DFT results

Nb2CuSb3 in P-4m2, No. 115 was studied in HSE06, where its D(E) averaged from about 0.4 eV below to about 0.4 eV above EF equals 0.425 states/eV per atom.
Sc substituting for Hf in HfAg2RbCsSe4 in P2, No. 3 (site fraction 1/4) was studied in HSE06, where its calculated widest DOS gap near the Fermi level EF equals 2.564 eV and its calculated energy of the lowest unoccupied state relative to the highest occupied state equals 0.000 eV.
a TaTiScO6(100) slab in P4_2nm, No. 102 (9.4 Å slab) was studied in LDA+U, where its E_vac − E_VBM equals 7.72 eV.
an Al2Au2Sr(100) slab in P4/nmm, No. 129 (8.9 Å slab) was studied in PBEsol, where its surface energy equals 1.03 J/m2.